{"formula": "CrPO5", "sg": "P4/n", "case": "2D sheet, 1 layer thick", "xc": "HSE06", "remark": "doubtful: it includes the strain energy of another functional's geometry", "enthalpy of formation [eV per atom]": -2.0}
{"formula": "Ag3PSe4", "sg": "I-42m", "xc": "PET-OMAD-S (machine-learned potential)", "enthalpy of formation [eV per atom]": -0.1}
{"formula": "InAl2As2Sb", "sg": "I-4m2", "xc": "r²SCAN+D4+SOC", "enthalpy of formation [eV per atom]": -0.4}
{"formula": "W2MoCo3", "sg": "Pmm2", "xc": "r²SCAN", "enthalpy of formation [eV per atom]": 0.3}
{"formula": "MnCo3", "sg": "R-3m", "xc": "HSE06", "remark": "doubtful: it includes the strain energy of another functional's geometry", "enthalpy of formation [eV per atom]": 0.2}
{"formula": "LaBiO3", "sg": "R-3", "xc": "PBEsol", "enthalpy of formation [eV per atom]": -2.4}
{"formula": "gallium(II) iodide", "sg": "C2", "xc": "HSE06", "enthalpy of formation [eV per atom]": -0.6}
{"formula": "Ti2PSe2", "sg": "R-3m", "xc": "OFR2", "remark": "doubtful: it includes the strain energy of another functional's geometry", "enthalpy of formation [eV per atom]": -1.2}
{"formula": "NbMo6", "sg": "R-3", "xc": "HSE06", "remark": "doubtful: it includes the strain energy of another functional's geometry", "enthalpy of formation [eV per atom]": 0.0}
{"formula": "Rh2Pt", "sg": "P-3m1", "xc": "r²SCAN", "enthalpy of formation [eV per atom]": 0.0}
{"formula": "BaCaAu2", "sg": "P4/mmm", "xc": "HSE06", "remark": "doubtful: it includes the strain energy of another functional's geometry", "enthalpy of formation [eV per atom]": -0.7}
{"formula": "Li2CaY3S6", "sg": "C2/m", "xc": "HSE06", "enthalpy of formation [eV per atom]": -2.1}